DFT results

When a neutral V<sub>C</sub> center (next to 4 Nb and 2 Ta) in TaNb<sub>3</sub>C<sub>2</sub> (Pmn2<sub>1</sub>, no. 31) (24-atom simulation cell, with respect to the elemental phases) is calculated with r2SCAN+SOC, the formation energy is 3.35 eV.
We ran DFT-r2SCAN on a Pd<sub>Rh</sub> center (11-fold site) in TiRh<sub>5</sub>As (P4/mmm, no. 123) (on 1 of 20 sublattice sites) and found that its cell parameter a is 3.898 Å, its cell length c is 6.761 Å, its average of the 11 shortest interatomic distances from the doping site is 2.727 Å and its relative variation of the volume per atom is 0.297 %.
We ran HSE06+D3 on a freestanding sheet of Y<sub>2</sub>GeCl<sub>2</sub> (R-3m, no. 166) (1L) and found that its conduction band minimum below the vacuum level is 3.89 eV.
We ran DFT-HSE06 on the (100) surface of HgZnTe2 (Pna21) (7.7 Å film) and found that its conduction band minimum below the vacuum level is 3.72 eV.
We ran DFT-HSE06 on Pt<sub>3</sub>Zn<sub>2</sub>(10-11) surface (R-3m, no. 166) (slab thickness = 7.3 Å) and found that its vacuum work function is 4.85 eV.
When a Sn<sub>Al</sub> center (site 7 of 7) in Al<sub>7</sub>As<sub>5</sub>Sb<sub>2</sub> (R3m, no. 160) (on 1 of 21 sublattice sites) is calculated with DFT-PBEsol (remark: doubtful), the M<sub>tot</sub> per cell is 0.319 μ_B and the largest local magnetic moment (spin contribution) is 0.050 μ_B.
When MgCd<sub>3</sub>STe<sub>3</sub>(11-20) surface (R3m, no. 160) (slab thickness = 8.9 Å) is calculated with DFT (LDA), the conduction band minimum below the vacuum level is 4.01 eV.
When BaScAuS<sub>3</sub>(0 1 0) surface (P2<sub>1</sub>/m, no. 11) (slab thickness = 3.9 Å) is calculated with DFT (LDA), the computed smallest direct gap is 2.571 eV.
When a neutral C<sub>i</sub> center in Hf<sub>5</sub>Nb<sub>3</sub>CN<sub>7</sub> (Pm, no. 6) (32-atom simulation cell, with respect to the elemental phases) is calculated with r2SCAN+SOC (remark: doubtful: it includes the strain energy of another functional's geometry), the formation energy is 4.65 eV.
We ran DFT-r2SCAN on a Sn<sub>Bi</sub> center (site 2 of 3) in Bi<sub>3</sub>SbTe<sub>6</sub> (P2<sub>1</sub>/m, no. 11) (on 1 of 12 sublattice sites) and found that its cell parameter a is 13.16 Å, its b is 4.368 Å, its cell length c is 13.55 Å, its average of the 6 shortest interatomic distances from the doping site is 3.111 Å and its relative variation of the volume per atom is -0.904 %.
When a freestanding sheet of Pt<sub>4</sub>SSe<sub>4</sub>Te<sub>3</sub> (Pm, no. 6) (1L) is calculated with MACE-MPA-0 (machine-learned potential) (remark: doubtful: it includes the strain energy of another functional's geometry), the formation energy is -0.36 eV per atom.
We ran DFT-PBEsol on a Nb<sub>Ta</sub> center in YTaGe (I4/mmm, no. 139) (on 1 of 10 sublattice sites) and found that its substitutional energy is -0.16 eV.
We ran DFT-HSE06 on MgSc<sub>5</sub>N<sub>6</sub>(0 1 0) surface (C2/m, no. 12) (slab thickness = 14.2 Å) and found that its computed band gap E<sub>g</sub> is 0.00 eV.
We ran DFT-HSE06 on a (110)-oriented film of Zr<sub>3</sub>Fe<sub>2</sub>Rh (slab thickness ca. 9 Å, Miller indices {110} in the underlying cubic lattice, Co substitution at the outermost Fe positions) (remark: doubtful) and found that its vacuum work function is 3.91 eV.
When a Nb<sub>Mo</sub> center (site 1 of 3) in TaW<sub>3</sub>Mo<sub>3</sub>N<sub>7</sub> (Cm, no. 8) (on 1 of 9 sublattice sites) is calculated with DFT-r2SCAN, the cell parameter a is 7.573 Å, the b is 2.878 Å, the cell length c is 13.19 Å, the average of the 6 shortest interatomic distances from the doping site is 2.195 Å and the relative variation of the volume per atom is 0.313 %.
When Nb<sub>2</sub>CrRuN<sub>2</sub> (P4mm, no. 99) is calculated with DFT-HSE06, the density of states N(E) averaged over approximately E<sub>F</sub> ± 0.2 eV is 0.295 states/eV per atom.
We ran DFT-HSE06 on Nb substituting for Ge in alpha-cristobalite GeO2 (P41212) (1 in 8) (remark: doubtful: it includes the strain energy of another functional's geometry) and found that its substitutional energy is -1.00 eV.
When Ti<sub>4</sub>TaGe<sub>3</sub> (C2/c, no. 15) is calculated with DFT-r2SCAN, the density of states N(E) averaged over approximately E<sub>F</sub> ± 0.4 eV is 0.748 states/eV per atom.
When a Cu<sub>Au</sub> center (site 2 of 2) in ScRhAu<sub>2</sub> (I-4m2, no. 119) (on 1 of 16 sublattice sites) is calculated with DFT-HSE06, the density of states N(E) averaged over approximately E<sub>F</sub> ± 0.4 eV is 0.315 states/eV per atom.
We ran HLE17 on BaAgSbSe<sub>3</sub> (P2<sub>1</sub>/m, no. 11) and found that its electron effective mass m* is 0.35 m0.
When Sc<sub>2</sub>AsSe (P6<sub>3</sub>/mmc, no. 194) is calculated with DFT-r2SCAN, the density of states N(E) averaged over approximately E<sub>F</sub> ± 0.4 eV is 0.423 states/eV per atom.
When Ga substituting for Pd in CsPdCl3 (Ibam) (1 in 8) is calculated with DFT-PBEsol, the cell parameter a is 10.32 Å, the b is 13.77 Å, the cell length c is 8.830 Å, the average of the 4 shortest interatomic distances from the doping site is 2.297 Å and the relative variation of the volume per atom is 1.040 %.
When a neutral V<sub>Pd</sub> center (site 1 of 5) in CrPd<sub>14</sub>Ga (P4/mmm, no. 123) (32-atom simulation cell, with respect to the elemental phases) is calculated with PET-OMat-S (machine-learned potential), the formation energy is 1.14 eV.
When Cu substituting for Ni (site 2 of 4) in PdNi7 (P4/mmm) (3.57% Cu) is calculated with DFT-PBEsol, the density of states N(E) averaged over approximately E<sub>F</sub> ± 0.4 eV is 1.502 states/eV per atom, the DOS spin polarization near E<sub>F</sub> is -60.94 %, the M<sub>tot</sub> per cell is 17.45 μ_B and the largest local magnetic moment (spin contribution) is 0.702 μ_B.
We ran DFT-HSE06 on Sc substituting for Lu in LuIr3B2 (P6/mmm) (1 in 6) and found that its substitutional energy is 0.23 eV.
We ran DFT-HSE06 on MoPt<sub>3</sub>Ni<sub>3</sub>(0001) surface (P6<sub>3</sub>/m, no. 176) (slab thickness = 10.7 Å) and found that its density of states N(E) averaged over approximately E<sub>F</sub> ± 0.2 eV is 0.589 states/eV per atom.
We ran PET-OMat-S (machine-learned potential) on a Mo<sub>Co</sub> center in Fe<sub>2</sub>CoGe (F-43m, no. 216) (on 1 of 8 sublattice sites) and found that its substitutional energy is 1.16 eV.
When Cr<sub>2</sub>NiB<sub>2</sub> (Immm, no. 71) is calculated with MACE-MPA-0 (machine-learned potential), the lowest optical phonon frequency at Γ (imaginary shown as negative) is 172.7 cm-1.
When a neutral V<sub>Hf</sub> center (next to 4 C and 2 N) in Hf<sub>5</sub>C<sub>4</sub>N (C2/m, no. 12) (30-atom simulation cell, with respect to the elemental phases) is calculated with r2SCAN+D3(BJ)-ATM (remark: doubtful: it includes the strain energy of another functional's geometry), the formation energy is 7.72 eV.
We ran DFT-r2SCAN on the (110) surface of TaCoCuAl (P4mm) (4.0 Å film) and found that its vacuum work function is 4.53 eV.
When Ti<sub>4</sub>MoNi (P4/mmm, no. 123) is calculated with DFT-r2SCAN, the density of states N(E) averaged over approximately E<sub>F</sub> ± 0.4 eV is 1.336 states/eV per atom.
When a Fe<sub>Ni</sub> center in nickel(II) stannate (R3c, no. 161) (on 1 of 8 sublattice sites) is calculated with DFT-r2SCAN, the substitutional energy is 0.16 eV.